Computed values

Formula & Space group & System & Method & Result \\
\hline
ordered Mg$_{0.5}$Cd$_{0.5}$F$_2$ & Cmmm, no. 65 & -1.5% (010) biaxial strain & DFT-HSE06 & computed smallest direct gap 6.731 eV \\
WMoTe4 & Cm & +1% biaxial strain in the (100) plane & rev-vdW-DF2 & volume 26.1 Å³/atom \\
Cu$_2$InAlO$_4$ & C2/m, no. 12 & - & DFT-HSE06 & computed smallest direct gap 2.702 eV \\
Hg$_3$PSb & Pmm2, no. 25 & - & DFT-PBE & density of states within about 0.2 eV of the Fermi level 0.344 states/eV per atom \\